Computed values

With RPBE, we obtain for the triclinic Ca2 Cu1 La2 S12 Sb4 (101̄) surface (space group P1) a ΔE_H (RPBE) of -0.76 eV, an OH adsorption energy (RPBE) of -0.02 eV and an energy of adsorption of H minus that of OH using the Hammer–Hansen–Nørskov revised PBE (RPBE) functional of -0.74 eV.

Calculations on the (310) surface of ScHf6Zr3N12 (space group P2/m) (slab: large) with RPBE yield a ΔE_H (RPBE) of -0.19 eV, a ΔE_S (RPBE) of -1.19 eV and a hydrogen adsorption energy minus sulfur adsorption energy calculated with the RPBE functional of 1.00 eV.

With RPBE, we obtain for the (001) surface of Ni3Cd2Sn (space group Cm) (remark: relaxed again to a volume 9% larger than its try's) a ΔE_H (RPBE) of -0.02 eV.

Calculations on the tetragonal Pd4 Rh4 Te1 Zn6 (001) surface (space group P4mm) with RPBE yield a ΔE_H (RPBE) of -0.15 eV.

Calculations on the orthorhombic Ga8 Pd3 Sm3 (001) surface (space group Immm) with RPBE yield a ΔE_H (RPBE) of -0.14 eV.

With RPBE, we obtain for Mg2Zn (space group I4/mcm) (slab: large) a ΔE_H (RPBE) of -0.07 eV.

With RPBE, we obtain for orthorhombic Ga1 In5 Rh3 Te1 (space group Fmm2) a ΔE_H (RPBE) of -0.12 eV, an OH adsorption energy (RPBE) of -0.08 eV and an energy of adsorption of H minus that of OH using the Hammer–Hansen–Nørskov revised PBE (RPBE) functional of -0.04 eV.

With RPBE, we obtain for the trigonal Ag6 Cs1 Pd9 S2 (0001) surface (space group P3̄) a ΔE_H (RPBE) of -0.07 eV.